Computed values

According to r²SCAN, GdCuIn (space group P-62m) has a shear modulus of 44 GPa and a Young's modulus of 111 GPa. At the r2SCAN+rVV10 level, Zn8Se7S (space group F-43m) shows a shear modulus of 30 GPa and a Young's modulus of 79 GPa.